DFT results

We ran r²SCAN, initial state alone on Y2Cu2O3HSeS (R-3m) (element: Se) and found that its average Se 3d5/2 binding energy in the initial-state approximation is 53.29 eV and its range of initial-state Se 3d5/2 binding energies across sites is 0.00 eV.

We ran r²SCAN, initial state alone on Y5Cu2O6H2Se2S2 (R-3m) (element: Se) and found that its average Se 3d5/2 binding energy in the initial-state approximation is 53.19 eV and its range of initial-state Se 3d5/2 binding energies across sites is 0.00 eV.